Computed values

Q: What does GAM give for the V-Cr-Rh compound V3CrRh20 in Fmm2, no. 42 (remark: doubtful: it includes the strain energy of another functional's geometry)?
A: The ΔH_mix relative to CrRh5 (P-62m) and VRh5 (P-62m) is -1.258 meV/atom.

Q: What does GAM give for the V-Cr-Rh compound VCrRh10 in Cm, no. 8 (remark: doubtful: it includes the strain energy of another functional's geometry)?
A: The ΔH_mix relative to CrRh5 (P-62m) and VRh5 (P-62m) is -1.669 meV/atom.